Computed values

formula	symmetry	system	functional	remark	result
V8O	P42/mnm	-	rev-vdW-DF2	not checked against measurements; open d shells are described poorly without a U	harmonic-phonon reaction enthalpy for formation from solid V and O2 gas (298 K, 1 bar) -0.518 eV/atom
protonolysis reaction BCl3(g) + HI(g) → BCl2I(g) + HCl(g)	-	-	r²SCAN-D4//ωB97X-D3(BJ)	the same calculation in ωB97M-V missed its lab check on activation energies	activation enthalpy at 298 K relative to the separated reactants on the singlet surface 84.2 kJ mol⁻¹
Si(100)-(2×1), with one Cl on each dimer atom	-	one impact of a neutral 15 eV Ar atom, incident along the normal, aimed at a point 0.1 Å from the middle of the widest gap between the top atoms, on a line that passes 1.90 Å from Si 1.2 Å below the top and 0.15 Å from Si 2.5 Å below the top, slab at 0 K, depths below the host's highest atom, negative above it	r²SCAN molecular dynamics	one trajectory, not a mean	shortest projectile–atom distance in the 1.3 fs snapshot 3.73 Å; shortest projectile–atom distance in the 8.9 fs snapshot 3.29 Å; shortest projectile–atom distance in the 16.6 fs snapshot 2.94 Å; shortest projectile–atom distance in the 24.4 fs snapshot 2.71 Å; shortest projectile–atom distance in the 32.3 fs snapshot 2.66 Å; shortest projectile–atom distance in the 40.4 fs snapshot 2.80 Å
thermally driven atomic layer deposition of TiAl on (110)-oriented, aluminum-terminated gamma TiAl via successive Ti(C6H6)2, AlI3 and H2 exposures	-	doses: 10 Pa for 2 s then 100 Pa for 10 s then 100 Pa for 10 s, with 5 s purges	a mean-field microkinetic model on rev-vdW-DF2 (worse than guessing on published processes)	this model missed its lab check; the model has no sink for the precursor's carbon, so any that stays limits growth; saturation is unsure, as dense layers rebuild the surface; etching, with solid C favoured; that may be false, as this functional puts deposition too far uphill; the amount may depend on the film's assumed reach	net growth per cycle (GPC) of Al at 400 °C -7.5 atoms/nm²; net growth per cycle (GPC) of Ti at 400 °C -7.5 atoms/nm²
GaN (wurtzite), La content 4.17% of cation sites	-	stress-free, one quasi-random Ga46La2N48 cell, single domain	r²SCAN+rVV10	this method missed its lab check	33 component of the piezoelectric strain tensor d 3.2 pm/V; 31 component of the piezoelectric strain tensor d -1.7 pm/V; 15 component of the piezoelectric strain tensor d -4.3 pm/V; effective thin-film piezoelectric constant d33,f, clamped in plane, along c 2.30 pm/V
dissociation of SiFI* into SiI* and F* on Si-terminated hexagonal MoSi2(10-11)	-	-	harmonic transition-state theory on RPBE//rev-vdW-DF2	-	log10 kb (s⁻¹ per site, unit coverages) at 300 °C 6.4
Ce-doped o-ZrO2 (Pca2₁) at 6.25% of the cation sites, with the dopants layered in successive adjacent cation planes perpendicular to b	-	stress-free, Zr30Ce2O64 cell	HSE06	not checked against measurements	one third of the trace of the optical dielectric tensor 4.75
gaseous GeMe2(iPr)	-	name: isopropyldimethylgermanium	ωB97X-D3(BJ)	-	shortest central atom–ligand distance d(Ge–C) 1.966 Å; largest Ge–C separation between centre and ligand 1.981 Å; smallest ∠(C–Ge–C) 109 °; widest C–Ge–C angle 110 °
θ-TaN	P-6m2	Au on Ta's site	PBEsol	not checked against measurements	relaxation volume ΔV_rel 3.4 Å^3; biaxial strain coefficient of the formation energy, (001) plane, tensile strain positive -202 meV/%; strain derivative of the defect formation energy under uniaxial tension along [100] -71 meV/%
O vacancy in a-InGaZnO4 (quench rate 3 K/ps)	-	168-atom sample no. 5	HSE06 (relaxed in HSE06)	a learned potential made the glass; not checked against measurements; the RPA puts such levels lower in energy	energy of the conduction band minimum relative to the (+2/0) transition level, between each charge state's most favourable site -0.17 eV
clean GaP(001)-(2×4) in the mixed-dimer model	-	reaction SiH4(g) → SiH3* + H* (dissociative adsorption; SiH3 goes to the P atom and H to the Ga atom) at the two atoms of one dimer (bare Ga and bare P), 2.36 nm² cell	r²SCAN+rVV10	-	q_Bader of the reacting Ga atom at the TS 0.51 e; q_Bader of the reacting P atom at the TS -0.95 e; q_Bader of the reacting Si atom at the TS 2.60 e; q_Bader of the reacting H atom at the TS -0.56 e
reaction Rh(CH2CHCHCH2)Cp(g) + 25/2 H2(g) → Rh(s) + 9 CH4(g)	-	-	optB88-vdW//rev-vdW-DF2	this method missed its lab check, putting depositions too far uphill	reaction energy without zero-point or thermal corrections -10.90 eV; free energy change of the reaction at 200 °C, 1 bar of each gas -6.88 eV; free energy change of the reaction at 300 °C, 1 bar of each gas -6.43 eV; free energy change of the reaction at 400 °C, 1 bar of each gas -5.95 eV
amorphous In-Ga oxide (In:Ga = 1:1)	-	In atom (with a share of the trapped electrons; neighbours O at 2.10, 2.15, 2.19 and 2.30 Å; nearest metal In at 2.91 Å; 2.0 Å from the defect) at an O vacancy holding one H (charge -1; as H on metal; the missing O was bonded to 3 In and 1 Ga; nearest metals In at 2.0 Å, Ga at 2.1 Å, In at 2.2 Å, In at 2.4 Å and Ga at 3.2 Å)	r2SCAN	such values missed their lab check, which had only other elements; a learned potential made the glass; it may ionize in a larger cell; metals trap two of the electrons, and in HSE06 such forms are almost never as stable as charge +1	C_Q(¹¹⁵In) 180 MHz; quadrupolar asymmetry 0.67
Cu2O(100) with 5.6 bridging OH per nm² (a model of copper's native oxide), carrying the product of O-H* + RuO4 → O-RuO3(OH)*	-	reaction RuO3(OH)* + H2 → RuHO3* + H2O, 1.43 nm² cell	HSE06-D3(BJ)//r²SCAN+rVV10	not checked against measurements; its electronic state is in doubt; the precursor's own reaction is doubtful	reaction energy to the adsorbed products, relative to the separated reactants -0.59 eV; energy of desorption of the volatile product 0.59 eV
m-HfO2	-	Ir interstitial, net spin 1 μB at charge 0 and 0 μB at charge -1, in a metastable form at charge -1	DD-r²SCAN	one charge is never the lowest (negative U); such values missed their lab check	relaxation energy in charge state 0, from the equilibrium geometry of charge state -1 1.38 eV; Huang–Rhys factor S for relaxation in charge state 0 from the geometry of charge state -1 46; ħΩ (charge 0, 0/-1 configuration coordinate) 25 meV; relaxation energy in charge state -1, from the equilibrium geometry of charge state 0 1.43 eV; Huang–Rhys factor S for relaxation in charge state -1 from the geometry of charge state 0 45; ħΩ (charge -1, 0/-1 configuration coordinate) 27 meV
BiPh3 adsorbed on hydroxylated α-Al2O3(0001), with 15.3 bridging OH per nm²	-	coverage 0.73 per nm², intact	RPBE-D3//r²SCAN+rVV10	not checked against measurements	adsorption energy (negative if bound) -1.29 eV
a-InGaZnO (In:Ga:Zn = 3:2:1) with one O atom replaced by F	-	at an O site originally bonded to Ga at 1.91 Å, In at 2.17 Å, In at 2.21 Å, Zn at 2.24 Å, Fermi level at the conduction band minimum, against ½F2 and ½O2	HSE06 (relaxed in HSE06)	a learned potential made the glass; not checked against measurements; one site in one model	formation energy in charge state +1 -1.06 eV; formation energy in charge state -1 0.82 eV
pristine Ru(0001)	-	reaction [C5H6O2]H* + MoO2Cl2 → [C5H6O2]MoOCl2(OH)* at a full inhibitor layer of acetylacetone (enol) (bound by Hacac → C5H7O2* + ½ H2; 2.5 per nm²), 1.57 nm² cell, gas at 10 Pa	transition-state theory on optB88-vdW//r²SCAN+rVV10	not checked against measurements; with estimated vibrations	Arrhenius activation energy at 400 °C, relative to the adsorbed state 0.14 eV; base-10 logarithm of the unimolecular rate constant from the adsorbed state in s⁻¹ at 400 °C 12.2; decadic logarithm of the reverse reaction rate constant, k in s⁻¹, at 400 °C 3.8; log10 of the site-normalised forward rate (s⁻¹) at 400 °C, reverse step neglected 4.1
the product complex of the gas-phase ligand exchange MoO2Br2 + Al(N(CH3)2)3 → MoO2(N(CH3)2)Br + Al(N(CH3)2)2Br	-	singlet	ωB97X-D3(BJ)	-	r_Al–Br (bond formed during the reaction) 2.28 Å; Mayer bond order of the Al–Br bond formed in the reaction 1.08
pristine Pt(111)	-	one impact of a neutral 6.8 eV Xe atom, incident at 30° from the normal, on a line that passes 0.97 Å from Pt at the top and 1.60 Å from Pt at the top, slab at 0 K, depths below the host's highest atom, negative above it	r²SCAN molecular dynamics	one trajectory, not a mean	projectile KE after 129.1 fs 2.42 eV; projectile KE after 165.1 fs 2.82 eV; projectile KE after 195.1 fs 2.91 eV; projectile KE after 225.1 fs 2.90 eV; projectile KE after 285.1 fs 2.84 eV; projectile KE after 315.1 fs 2.81 eV
NiAl	Pm-3m	antisite disorder, long-range order parameter 0.91, where 1 is ordered and 0 random	LDA on PBEsol geometries	-	density of states at the Fermi level 0.40 states/(eV atom); per-atom energy increase over the pristine crystal 0.065 eV/atom
HfZrO4	Pc	interstitial H next to interstitial H, an ordered alloy, in its lowest form at each charge	r2SCAN	not checked against measurements	P_min (q = 0), lowest principal value of the elastic dipole tensor Pij (P > 0 for expansion) 6.1 eV; intermediate eigenvalue of the elastic dipole tensor in charge state 0 (positive for lattice expansion) 6.5 eV; largest principal value of the elastic dipole tensor in charge state 0 (positive for lattice expansion) 9.2 eV
Cu monomer on a monolayer of Pd strained pseudomorphically to W(110)	-	-	transition-state theory on PBEsol with r²SCAN+rVV10's prefactor	not checked against measurements; the added element's arrangement is assumed	single-path hopping rate in the most favorable direction at 25 °C 1.6e+07 s⁻¹; single-path hopping rate in the most favorable direction at 100 °C 1.6e+08 s⁻¹; single-path hopping rate in the most favorable direction at 250 °C 2.3e+09 s⁻¹; single-path hopping rate in the most favorable direction at 400 °C 1e+10 s⁻¹
amorphous HfO2 on amorphous SiO2 (model 2)	-	O atom (bonded to 2 Si at 1.58 to 1.60 Å with an angle of 164°; 5.9 Å into the amorphous SiO2 from the interface) in a stack	HSE06	one small model of the interface	IAO atomic charge of oxygen in the electronic ground state -0.92 e